Calculated properties

r2SCAN0 predicts that yavapaiite-type BaGe(PO<sub>4</sub>)<sub>2</sub> (C2/m) has a calculated direct band gap of 8.14 eV, a volumetric mass density of 4.30 g cm⁻³ and an energy above the convex hull of competing phases of -44 meV atom⁻¹. When ZnSnAs2 (I-42d) is measured, the band gap is 0.7 eV. HSE06 hybrid DFT gives chalcopyrite ZnSnAs2 (I-42d) a calculated direct band gap of 0.70 eV. In experiments on Bi2O3 (P-421c), the band gap is 2.58 eV (β, tetragonal). HSE06 hybrid DFT gives Bi2O3 (P-421c) a calculated direct band gap of 2.68 eV. HSE06 hybrid DFT gives Yb2(CN2)3 (R-3c) a calculated direct band gap of 3.32 eV. HSE06+D3 gives CdAlSbS (R3m) a calculated direct band gap of 1.10 eV, a volumetric mass density of 4.65 g cm⁻³ and an energy above the convex hull of competing phases of 63 meV atom⁻¹. HSE06 hybrid DFT predicts that HgAs<sub>2</sub>O<sub>6</sub> (P-31m) has a calculated direct band gap of 3.44 eV. HSE06 hybrid DFT predicts that wolframite-type MnMoO4 (P2/c) has a calculated direct band gap of 2.36 eV. r2SCAN meta-GGA gives CdBeSe<sub>2</sub> (I-42d) a calculated direct band gap of 2.32 eV. HSE06 hybrid DFT predicts that half-Heusler LaPdBi has a calculated direct band gap of 0.90 eV, a volumetric mass density of 9.16 g cm⁻³ and an energy above the convex hull of competing phases of -132 meV atom⁻¹. HSE06 hybrid DFT predicts that perovskite KMgH<sub>3</sub> has a calculated direct band gap of 5.92 eV. HSE06 hybrid DFT predicts that PrGeO (R-3m) (remark: 4f levels left out) has a calculated direct band gap of 1.34 eV and a calculated E<sub>g</sub>^SOC of 1.19 eV. HSE06 hybrid DFT gives Cs<sub>2</sub>MnTe<sub>2</sub> (Ibam) a calculated direct band gap of 3.35 eV and a calculated E<sub>g</sub>^SOC of 3.03 eV.